Simulation summary

Q: What does r2SCAN give for F on O's site next to Ge on Si's site in α-quartz SiO2 [P3221] (in its lowest form at each charge) (remark: not checked against measurements)?
A: The Ω_rel at q = 0 is 19.1 Å^3.

Q: What does DD-r²SCAN give for the complex formed by a F substitutional on C and a Be substitutional on Si (FC–BeSi) in 4H-silicon carbide (in its lowest form at each charge) (remark: not checked against measurements)?
A: The charge-state -1 relaxation volume, Fermi level pinned to the valence band edge is 2.3 Å^3, the relaxation volume in charge state -1 with the Fermi level at the conduction band minimum is 1.9 Å^3, the change in formation energy per unit tensile biaxial strain in the (001) plane for charge state -1 with the Fermi level at the valence band maximum is 59 meV/%, the minimum ∂E_form/∂ε over orientations, uniaxial tension along [100] with lateral relaxation, charge state -1, Fermi level at E_v is -42 meV/% and the formation energy change per unit tensile strain under [100] uniaxial stress, highest value over orientations, q = -1, E_F at the valence band maximum is 153 meV/%.

Q: What does r2SCAN give for the complex formed by H in an interstitial position and an Y substitutional on Hf (Hᵢ–Y_Hf) in ferroelectric orthorhombic hafnia (in its lowest form at each charge) (remark: not checked against measurements)?
A: The Ω_rel at q = 0 is 8.0 Å^3, the slope of the defect formation energy versus biaxial strain in the (001) plane (tensile positive) for charge state 0 is -144 meV/% and the slope of defect formation energy vs. axial tensile strain, uniaxial stress in the [100] direction, q = 0 is -40 meV/%.

Task: estimate the HSE06 result for the complex formed by an Y vacancy and a Ca substitutional on Y (VY–CaY) in cubic yttria (in the lowest form on its migration path) (remark: the pair may not be bound; a rival form or path lies close; not checked against measurements).
Answer: charge-state -4 relaxation volume, Fermi level pinned to the valence band edge 20.0 Å^3 and relaxation volume in charge state -4 with the Fermi level at the conduction band minimum 1.4 Å^3

Task: estimate the DD-r²SCAN result for the complex formed by F in an interstitial position and In at a substitutional site (Fᵢ–In_Ge) in diamond-cubic germanium [No. 227] (in its lowest form at each charge) (remark: the pair may not be bound).
Answer: charge-state -2 relaxation volume, Fermi level pinned to the valence band edge 19.4 Å^3, relaxation volume in charge state -2 with the Fermi level at the conduction band minimum 3.9 Å^3, change in formation energy per unit tensile biaxial strain in the (001) plane for charge state -2 with the Fermi level at the valence band maximum -117 meV/%, minimum ∂E_form/∂ε over orientations, uniaxial tension along [110] with lateral relaxation, charge state -2, Fermi level at E_v -63 meV/% and formation energy change per unit tensile strain under [110] uniaxial stress, highest value over orientations, q = -2, E_F at the valence band maximum -51 meV/%

Task: estimate the HSE06 result for Zn on Ga's site next to Zn on Ga's site in wurtzite GaN [P63mc] (in its lowest form at each charge) (remark: the pair may not be bound; not checked against measurements).
Answer: charge-state -2 relaxation volume, Fermi level pinned to the valence band edge 4.6 Å^3, relaxation volume in charge state -2 with the Fermi level at the conduction band minimum -7.6 Å^3, change in formation energy per unit tensile biaxial strain in the (001) plane for charge state -2 with the Fermi level at the valence band maximum -45 meV/%, minimum ∂E_form/∂ε over orientations, uniaxial tension along [100] with lateral relaxation, charge state -2, Fermi level at E_v -16 meV/% and formation energy change per unit tensile strain under [100] uniaxial stress, highest value over orientations, q = -2, E_F at the valence band maximum -14 meV/%

Task: estimate the r2SCAN result for the complex formed by H in an interstitial position and a N substitutional on O (Hᵢ–N_O) in theta-aluminum oxide [No. 12] (in its lowest form at each charge) (remark: not checked against measurements).
Answer: Ω_rel at q = 0 3.8 Å^3, slope of the defect formation energy versus biaxial strain in the (001) plane (tensile positive) for charge state 0 -81 meV/% and slope of defect formation energy vs. axial tensile strain, uniaxial stress in the [100] direction, q = 0 -39 meV/%

Q: What does DD-r²SCAN give for Sn on C's site next to a vacancy of C in C [Fd-3m] (in its lowest form at each charge)?
A: The charge-state -1 relaxation volume, Fermi level pinned to the valence band edge is 10.8 Å^3, the relaxation volume in charge state -1 with the Fermi level at the conduction band minimum is 9.9 Å^3, the (dE_f/dε_∥)_min over orientations, (001) biaxial strain, tension positive, q = -1, E_F = E_VBM is -593 meV/%, the biaxial strain coefficient of the defect formation energy ((001) plane, tensile positive), highest value over all orientations, charge state -1, Fermi energy at the valence-band edge is -549 meV/%, the minimum ∂E_form/∂ε over orientations, uniaxial tension along [110] with lateral relaxation, charge state -1, Fermi level at E_v is -468 meV/% and the formation energy change per unit tensile strain under [110] uniaxial stress, highest value over orientations, q = -1, E_F at the valence band maximum is -119 meV/%.

Task: estimate the r2SCAN result for Si in an interstitial position (Siᵢ) in sphalerite (zinc sulphide) (in the lowest form on its migration path) (remark: a rival form or path lies close; not checked against measurements).
Answer: Ω_rel at q = 0 28.5 Å^3

Q: What does r2SCAN give for the complex formed by a Sr substitutional on Hf and a Sr substitutional on Hf (SrHf–SrHf) in HfZrO₄ (HZO) [No. 7] (an ordered alloy, in its lowest form at each charge) (remark: not checked against measurements)?
A: The charge-state -2 relaxation volume, Fermi level pinned to the valence band edge is 27.7 Å^3, the relaxation volume in charge state -2 with the Fermi level at the conduction band minimum is 23.5 Å^3, the change in formation energy per unit tensile biaxial strain in the (001) plane for charge state -2 with the Fermi level at the valence band maximum is -454 meV/% and the strain derivative of the defect formation energy under uniaxial tension along [100], charge state -2, Fermi level at the VBM is -138 meV/%.

Q: What does r2SCAN give for a Te substitutional on O (TeO) in wurtzite zinc oxide (in its lowest form at each charge) (remark: not checked against measurements)?
A: The Ω_rel at q = 0 is 21.1 Å^3, the slope of the defect formation energy versus biaxial strain in the (001) plane (tensile positive) for charge state 0 is -193 meV/% and the slope of defect formation energy vs. axial tensile strain, uniaxial stress in the [100] direction, q = 0 is -51 meV/%.

Q: What does HSE06 give for the complex formed by a monovacancy and S at a substitutional site (VSi–SSi) in diamond cubic silicon [No. 227] (in its lowest form at each charge) (remark: the spin is unsure)?
A: The Ω_rel at q = 0 is -23.3 Å^3, the lower bound over defect orientations of the formation energy change per unit tensile biaxial strain in the (001) plane, defect charge 0 is 85 meV/%, the (dE_f/dε_∥)_max over orientations, (001) biaxial strain, tension positive, q = 0 is 226 meV/%, the dE_f/dε for uniaxial stress ∥ [110] (ε > 0 in tension, q = 0, min. over orientations) is 4 meV/% and the strain sensitivity of the defect formation energy under [110] uniaxial tensile stress, signed maximum over orientations (q = 0) is 207 meV/%.

Q: What does r2SCAN give for a Ta substitutional on Ga (TaGa) in ZB gallium arsenide (in its lowest form at each charge)?
A: The charge-state +1 relaxation volume, Fermi level pinned to the valence band edge is 9.3 Å^3, the relaxation volume in charge state +1 with the Fermi level at the conduction band minimum is 27.0 Å^3, the (dE_f/dε_∥)_min over orientations, (001) biaxial strain, tension positive, q = +1, E_F = E_VBM is -54 meV/%, the biaxial strain coefficient of the defect formation energy ((001) plane, tensile positive), highest value over all orientations, charge state +1, Fermi energy at the valence-band edge is -36 meV/%, the minimum ∂E_form/∂ε over orientations, uniaxial tension along [110] with lateral relaxation, charge state +1, Fermi level at E_v is -26 meV/% and the formation energy change per unit tensile strain under [110] uniaxial stress, highest value over orientations, q = +1, E_F at the valence band maximum is -18 meV/%.

Q: What does r²SCAN (VASP) give for In substituting for Au at the (111) coherent twin boundary in Au (gold) [No. 225]?
A: The defect relaxation volume away from the fault, in the bulk-like region is 3.4 Å^3.

Q: What does r2SCAN give for the complex formed by a Si substitutional on B and a Mg substitutional on B (SiB–MgB) in BN (boron nitride) [No. 216] (in its lowest form at each charge) (remark: not checked against measurements)?
A: The charge-state +1 relaxation volume, Fermi level pinned to the valence band edge is 16.7 Å^3, the relaxation volume in charge state +1 with the Fermi level at the conduction band minimum is 17.3 Å^3, the (dE_f/dε_∥)_min over orientations, (001) biaxial strain, tension positive, q = +1, E_F = E_VBM is -649 meV/%, the biaxial strain coefficient of the defect formation energy ((001) plane, tensile positive), highest value over all orientations, charge state +1, Fermi energy at the valence-band edge is -629 meV/%, the minimum ∂E_form/∂ε over orientations, uniaxial tension along [110] with lateral relaxation, charge state +1, Fermi level at E_v is -343 meV/% and the formation energy change per unit tensile strain under [110] uniaxial stress, highest value over orientations, q = +1, E_F at the valence band maximum is -289 meV/%.

Q: What does r2SCAN give for an Ag substitutional on Zn (AgZn) in zincblende zinc selenide (in its lowest form at each charge) (remark: not checked against measurements)?
A: The charge-state -1 relaxation volume, Fermi level pinned to the valence band edge is 6.9 Å^3, the relaxation volume in charge state -1 with the Fermi level at the conduction band minimum is -3.6 Å^3, the change in formation energy per unit tensile biaxial strain in the (001) plane for charge state -1 with the Fermi level at the valence band maximum is -23 meV/% and the strain derivative of the defect formation energy under uniaxial tension along [110], charge state -1, Fermi level at the VBM is -12 meV/%.

Task: estimate the DD-r²SCAN result for a Tc substitutional on In (TcIn) in ZB indium phosphide (in its lowest form at each charge).
Answer: charge-state +2 relaxation volume, Fermi level pinned to the valence band edge -7.3 Å^3, relaxation volume in charge state +2 with the Fermi level at the conduction band minimum 20.7 Å^3, change in formation energy per unit tensile biaxial strain in the (001) plane for charge state +2 with the Fermi level at the valence band maximum 30 meV/% and strain derivative of the defect formation energy under uniaxial tension along [110], charge state +2, Fermi level at the VBM 15 meV/%

Task: estimate the r2SCAN result for the complex formed by a Si substitutional on Zr and a Cl substitutional on O (SiZr–ClO) in m-zirconium dioxide (in its lowest form at each charge) (remark: not checked against measurements).
Answer: charge-state -1 relaxation volume, Fermi level pinned to the valence band edge 6.4 Å^3, relaxation volume in charge state -1 with the Fermi level at the conduction band minimum 6.3 Å^3, change in formation energy per unit tensile biaxial strain in the (001) plane for charge state -1 with the Fermi level at the valence band maximum -81 meV/% and strain derivative of the defect formation energy under uniaxial tension along [100], charge state -1, Fermi level at the VBM -39 meV/%

Task: estimate the r2SCAN result for Co in an interstitial position (Coᵢ) in A-lanthana (in the lowest form on its migration path) (remark: not checked against measurements).
Answer: charge-state +1 relaxation volume, Fermi level pinned to the valence band edge 6.8 Å^3 and relaxation volume in charge state +1 with the Fermi level at the conduction band minimum 7.1 Å^3

Task: estimate the r2SCAN result for O in an interstitial position (Oᵢ) in CoSi₂ (cobalt disilicide) [No. 225] (most stable site, O next to 2 Si, host Co displaced off the lattice sites) (remark: rough, from a coarse k-mesh).
Answer: trace of the relaxation volume tensor 8.7 Å^3

Task: estimate the PBEsol result for As in an interstitial position (Asᵢ) in zincblende gallium phosphide (in the lowest form on its migration path) (remark: a rival form or path lies close; not checked against measurements).
Answer: charge-state +1 relaxation volume, Fermi level pinned to the valence band edge 26.9 Å^3 and relaxation volume in charge state +1 with the Fermi level at the conduction band minimum 23.5 Å^3

Task: estimate the DD-r²SCAN result for the complex formed by a Cu vacancy and a Na substitutional on Cu (VCu–NaCu) in cuprite (copper(I) oxide) (in its lowest form at each charge) (remark: not checked against measurements).
Answer: charge-state -1 relaxation volume, Fermi level pinned to the valence band edge -7.5 Å^3, relaxation volume in charge state -1 with the Fermi level at the conduction band minimum -10.8 Å^3, (dE_f/dε_∥)_min over orientations, (001) biaxial strain, tension positive, q = -1, E_F = E_VBM -6 meV/%, biaxial strain coefficient of the defect formation energy ((001) plane, tensile positive), highest value over all orientations, charge state -1, Fermi energy at the valence-band edge 57 meV/%, minimum ∂E_form/∂ε over orientations, uniaxial tension along [110] with lateral relaxation, charge state -1, Fermi level at E_v -7 meV/% and formation energy change per unit tensile strain under [110] uniaxial stress, highest value over orientations, q = -1, E_F at the valence band maximum 39 meV/%

Q: What does r2SCAN give for O at a vacancy of Ru near Ru on Al's site in Al3 Ru2 [No. 139] (replacing one 2a Al atom)?
A: The defect relaxation volume (245-site supercell) is 2.1 Å^3, the d_min(defect–Al) is 1.79 Å and the Bader charge on the O point-defect atom is -1.93 e.

Q: What does DD-r²SCAN give for the complex formed by an O vacancy and a N-on-O antisite (VO–NO) in sinoite (disilicon dinitride oxide) (in its lowest form at each charge) (remark: not checked against measurements)?
A: The Ω_rel at q = 0 is -5.8 Å^3.